Task: estimate the ωB97M-V//PBE0-D3(BJ) result for the gas-phase reaction TaF2 → TaF + F (remark: a ground state's spin is unsure; spin-orbit coupling is treated only roughly).
Answer: bond dissociation enthalpy at 298 K 633.3 kJ/mol, reaction free energy at 298 K and 1 bar 602 kJ/mol, reaction free energy at 500 K and 1 bar 579 kJ/mol and reaction free energy at 700 K and 1 bar 555 kJ/mol

Q: What does CCSD(T)//PBE0-D3(BJ) give for the gas-phase reaction Ir(hfac)(CO)2 → Ir(CO)2 + hfac (hfac: hexafluoroacetylacetonato) (remark: not checked against measurements; spin-orbit coupling is treated only roughly)?
A: The bond dissociation enthalpy at 298 K is 456.1 kJ/mol.

Q: What does ωB97M-V//PBE0-D3(BJ) give for the gas-phase reaction Hf(NHtBu)(OMe)3 → Hf(OMe)3 + NHtBu (remark: not checked against measurements)?
A: The bond dissociation enthalpy at 298 K is 410.6 kJ/mol, the reaction free energy at 298 K and 1 bar is 345 kJ/mol, the reaction free energy at 500 K and 1 bar is 297 kJ/mol and the reaction free energy at 700 K and 1 bar is 249 kJ/mol.

Task: estimate the PBE0-D3(BJ) result for the gas-phase reaction S(OEt)2 → S(OEt) + OEt (remark: not checked against measurements).
Answer: bond dissociation enthalpy at 298 K 249.1 kJ/mol and reaction entropy change at 298 K, 1 bar 198 J/(mol K)

Q: What does PBE0-D3(BJ) give for the gas-phase reaction Ti(MeCp)(NEt2)3 → Ti(MeCp)(NEt2)2 + NEt2 (remark: not checked against measurements)?
A: The bond dissociation enthalpy at 298 K is 242.6 kJ/mol and the reaction entropy change at 298 K, 1 bar is 234 J/(mol K).

Q: What does CCSD(T)//PBE0-D3(BJ) give for the gas-phase reaction P(NHtBu)3 → P(NHtBu)2 + NHtBu (remark: not checked against measurements)?
A: The bond dissociation enthalpy at 298 K is 313.4 kJ/mol.

Q: What does ωB97M(2)//PBE0-D3(BJ) give for the gas-phase reaction Ru(cod)(CO)3 → Ru(cod)(CO)2 + CO (cod: 1,5-cyclooctadiene) (remark: this method missed its lab check)?
A: The bond dissociation enthalpy at 298 K is 143.8 kJ/mol.

Q: What does ωB97M(2)//PBE0-D3(BJ) give for the gas-phase reaction Sn(OH) → Sn + OH (remark: not checked against measurements; spin-orbit coupling is treated only roughly)?
A: The bond dissociation enthalpy at 298 K is 350.2 kJ/mol.

Q: What does ωB97M-V//PBE0-D3(BJ) give for the gas-phase reaction Sc(iBu)Cl2 → ScCl2 + iBu (remark: not checked against measurements)?
A: The bond dissociation enthalpy at 298 K is 283.4 kJ/mol, the reaction free energy at 298 K and 1 bar is 228 kJ/mol, the reaction free energy at 500 K and 1 bar is 189 kJ/mol and the reaction free energy at 700 K and 1 bar is 149 kJ/mol.

Task: estimate the PBE0-D3(BJ) result for the gas-phase reaction TaCl4(NMe2) → TaCl3(NMe2) + Cl.
Answer: bond dissociation enthalpy at 298 K 364.1 kJ/mol and reaction entropy change at 298 K, 1 bar 139 J/(mol K)

Task: estimate the r2SCAN-D4//PBE0-D3(BJ) result for the gas-phase reaction ZrMe3 → ZrMe2 + Me (remark: not checked against measurements; a ground state's spin is unsure).
Answer: bond dissociation enthalpy at 298 K 298.4 kJ/mol

Task: estimate the CCSD(T)//PBE0-D3(BJ) result for the gas-phase reaction Mg(acnac)2 → Mg(acnac) + acnac (acnac: 4-methylamino-3-penten-2-onato) (remark: not checked against measurements).
Answer: bond dissociation enthalpy at 298 K 494.7 kJ/mol

Q: What does r2SCAN-D4//PBE0-D3(BJ) give for the gas-phase reaction ZnCl(OH) → ZnCl + OH (remark: not checked against measurements)?
A: The bond dissociation enthalpy at 298 K is 394.2 kJ/mol.

Task: estimate the ωB97M(2)//PBE0-D3(BJ) result for the gas-phase reaction BiF3 → BiF2 + F (remark: not checked against measurements).
Answer: bond dissociation enthalpy at 298 K 430.4 kJ/mol

Task: estimate the CCSD(T)//PBE0-D3(BJ) result for the gas-phase reaction YMe3 → YMe2 + Me (remark: not checked against measurements).
Answer: bond dissociation enthalpy at 298 K 273.3 kJ/mol

Q: What does ωB97M(2)//PBE0-D3(BJ) give for the gas-phase reaction SnI → Sn + I (remark: spin-orbit coupling is treated only roughly)?
A: The bond dissociation enthalpy at 298 K is 251.2 kJ/mol.